{"compound": "a shorted capacitor of tetragonal (P4mm) PbTiO3 (001) between SrO-ended SrRuO3(001) electrodes", "system": "13 cation planes thick, ending in TiO2, cubic perovskite SrRuO3 strained to fit the film, abrupt single-domain model, polarity named as it started, at the interface that the polarization points away from", "method": "r2SCAN+rVV10", "remark": "not checked against measurements; the film lost most of its polarization as it relaxed", "density of atomic contacts across the interface between film-side Ti and electrode-side O [per nm²]": 6.6, "minimum distance between Ti in the film and O in the electrode [Å]": 2.00, "average Ti(film)–O(electrode) bond length [Å]": 2.00, "density of atomic contacts across the interface between film-side O and electrode-side Sr [per nm²]": 26.6, "minimum distance between O in the film and Sr in the electrode [Å]": 2.68, "average O(film)–Sr(electrode) bond length [Å]": 2.68}